r²SCAN gives the La2PdGa(110) surface (P4/mmm) (film 12.9 angstroms in thickness) a density of states within about 0.2 eV of the Fermi energy of 0.727 states/eV per atom.
DFT-LDA predicts that the (10-10) surface of Ca2Zn3Al (P63/mmc) (9.6 Å film) has a density of states within about 0.2 eV of the Fermi energy of 0.428 states/eV per atom.
r2SCAN+D3(BJ) gives the Mg3Y2Au4(10-10) surface (P-3m1) (film 12.3 angstroms in thickness) (remark: doubtful: the cell's symmetry or starting geometry may have kept it from a lower structure) a density of states within about 0.2 eV of the Fermi energy of 0.514 states/eV per atom.
optB88-vdW predicts that the ScHf5C6(010) surface (C2/m) (film 9.8 angstroms in thickness) has a density of states within about 0.2 eV of the Fermi energy of 0.390 states/eV per atom.
HSE predicts that NbFe4Pt5 (P4/mmm) has a density of states within about 0.2 eV of the Fermi energy of 0.464 states/eV per atom, a spin polarisation of the electronic states near the Fermi level of -40.31 % and a largest local spin magnetic moment μ_spin of 3.517 μ_B.
GGA-PBEsol gives a (100) film of ScHfCu (about 8 Å thick, with Li for the outermost Cu) (remark: doubtful) a density of states within about 0.2 eV of the Fermi energy of 1.328 states/eV per atom and a largest local spin magnetic moment μ_spin of 0.217 μ_B.
GGA-PBEsol predicts that Au3Sn2Bi2 (C2/m) has a density of states within about 0.2 eV of the Fermi energy of 0.392 states/eV per atom.
mBEEF predicts that a sheet of Hf2TaSn2Se10 (C2/m) (2 layers) (remark: doubtful: the cells may differ in a second way, such as a distortion that only some of them made, so their differences needn't come from the stated change) has a density of states within about 0.2 eV of the Fermi energy of 0.118 states/eV per atom.
r2SCAN+SOC gives the (001) surface of La2PtPd2 (Immm) (12.1 Å film) a density of states within about 0.2 eV of the Fermi energy of 0.669 states/eV per atom.
HSE12 gives La2Au6Al (P-3m1) a density of states within about 0.2 eV of the Fermi energy of 0.337 states/eV per atom.
AM05 gives the HfNi2Cu(100) surface (I4/mmm) (film 7.5 angstroms in thickness) a density of states within about 0.2 eV of the Fermi energy of 0.865 states/eV per atom.
WC gives the SrMg5Pd2(010) surface (Immm) (film 12.2 angstroms in thickness) (remark: doubtful) a density of states within about 0.2 eV of the Fermi energy of 0.503 states/eV per atom.